{"formula": "GaAlS3", "case": "ultrathin sheet", "xc": "r2SCAN+D3(BJ)", "theoretical maximum gap around the Fermi energy [eV]": 3.389, "theoretical highest occupied to lowest unoccupied eigenvalue gap [eV]": 3.389}
{"formula": "CaMgS2", "case": "(001) film, about 8 Å thick (on the ordered crystal's own axes), with Cd for the outermost Mg", "xc": "HISS", "CBM depth below vacuum [eV]": 2.19}
{"formula": "monoclinic BaAgI3", "sg": "#12", "xc": "DFT-PBEsol", "unit-cell edge length a [Å]": 14.71, "cell parameter along the b axis [Å]": 10.45, "cell length c [Å]": 5.079}
{"formula": "monoclinic Cs2Al2P2S", "sg": "#12", "xc": "DFT (LDA)", "theoretical VBM–CBM gap [eV]": 1.74}
{"formula": "tetragonal Hf2Ge", "sg": "#140", "xc": "HISS", "mean density of states in a window of roughly ±0.4 eV centred on EF [states/eV per atom]": 0.273}
{"formula": "monoclinic BiSb3Se4Te2", "sg": "#8", "case": "ultrathin sheet, 2 layers", "xc": "HLE17", "theoretical smallest valence-to-conduction band gap at the same k-point [eV]": 1.091}
{"formula": "Nb2WS6", "sg": "C2/m", "xc": "rVV10", "average volume per atom [Å3/atom]": 19.9}
{"formula": "orthorhombic Ti3MoIr", "sg": "#63", "case": "(001) surface plane, 6.6 Å film", "xc": "DFT-HSE06", "theoretical VBM–CBM gap [eV]": 0.00}